First-principles data

(-111) face of monoclinic-phase ZrO2 hydroxylated to 2.3 terminal and 2.3 bridging OH nm⁻² with 2.3 coadsorbed H2O nm⁻², surface Zr atom (bonded to 7 O; 2.7 Å below the surface's top heavy atom; one of 9 alike) | r2SCAN ΔSCF on r2SCAN+rVV10 geometries (remark: its lab check passed, but had no case like this; its calibration, in a metal, may not carry over; less sure for a transition metal in a compound) | Zr 3d5/2 binding energy (referenced to the vacuum level, calibrated to one measured line) 186.35 eV